{"formula": "orthorhombic CuCsCl2Br", "sg": "Cmcm", "case": "(100) face, thickness t = 10.8 Å", "xc": "PBEsol", "remark": "doubtful", "net magnetic moment [μB per atom]": 0.20}
{"formula": "Cr2O2BrCl", "case": "2D sheet", "xc": "HSEsol", "ionization potential [eV]": 7.20}
{"formula": "B20 PtAl", "sg": "P213", "case": "(001) surface, 9.8 Å film", "xc": "PBEsol", "density of states within about 0.2 eV of the Fermi level [states/eV per atom]": 0.289}
{"formula": "PtPd2", "sg": "P-3m1", "case": "neutral Pt vacancy, 24-atom cell, Pd-rich", "xc": "r2SCAN+SOC", "remark": "doubtful: it includes the strain energy of another functional's geometry", "formation energy [eV]": 1.02}
{"formula": "rhombohedral ordered Si0.5Ge0.25Sn0.25", "sg": "R3m", "case": "(11-20) face, H-capped slab of thickness 8.3 Å", "xc": "r²SCAN", "distance between the film's outermost nuclei other than H [Å]": 6.334, "shortest distance between two atoms other than H [Å]": 2.391}
{"formula": "tetragonal AlCo2Fe3", "sg": "P4/mmm", "case": "(110) face, thickness t = 5.9 Å", "xc": "r²SCAN", "net magnetic moment [μB per atom]": 1.97}
{"formula": "monoclinic AlGa2P2As", "sg": "Cm", "case": "(010) face, thickness t = 3.9 Å", "xc": "PBE0@PBE", "computed band gap [eV]": 3.32}
{"formula": "half-Heusler FeTaSb", "sg": "F-43m", "case": "(110) face, thickness t = 6.3 Å", "xc": "r²SCAN", "remark": "doubtful", "surface energy [J/m²]": 2.23}